## amorphous oxide with a metal composition of In:Ga:Zn = 2:1:1, H atom (neighbours Ga at 1.74 Å (which has 4 O), In at 1.89 Å (4 O); nearest O at 2.45 and 2.48 Å; H at 2.11 Å) at an O vacancy holding two H (charge +1; as two H on metals; the missing O was bonded to 1 In, 1 Ga and 2 Zn; nearest metals In at 1.8 Å, Zn at 2.2 Å, Zn at 2.2 Å, Ga at 2.3 Å and Zn at 3.5 Å)
HSE06 on r2SCAN geometries results
remark: a learned potential made the glass; the structure isn't a minimum in HSE06; this form is never the stable one in HSE06
s-orbital spin population in the atom's PAW sphere: 0.116 electrons